Simulation summary

BiCsO3 in C2/m, spin-restricted by r2SCAN+rVV10 -> calculated lowest direct bandgap 1.72 eV